{"compound": "P diffusion along the Σ9 (221)[1-10] symmetric tilt grain boundary in fcc Cu", "method": "GGA-PBEsol", "remark": "the same calculation in r2SCAN missed its lab check", "Em of the P–vacancy complex on Cu sites, ∥ [11̄0] [eV]": 0.52, "Em of the P–vacancy complex on Cu sites, ∥ [114̄] [eV]": 1.07, "P interstitial(cy) migration barrier along [11̄0] [eV]": 0.55, "P interstitial(cy) migration barrier along [114̄] [eV]": 0.99}